Simulation summary

When a Ga atom (neighbours O at 1.79, 1.82, 1.88 and 1.90 Å; nearest metal In at 2.96 Å; 3.01 Å from the defect) at interstitial H (charge +1; as a hydroxyl; nearest metals In at 2.6 Å, Ga at 2.6 Å, In at 3.0 Å, Ga at 3.0 Å and Zn at 3.5 Å) in a-InGaZnO4 at a low density of 5.53 g/cm³ is calculated with LAK ΔSCF on r²SCAN geometries (remark: not checked against measurements; a learned potential made the glass; includes a lasting rearrangement of the glass; without the cell's charged background, about 0.2 eV higher per unit of positive charge), the core-level Ga 2p binding-energy shift (relative to its element's mean in the defect-free film) is -0.10 eV.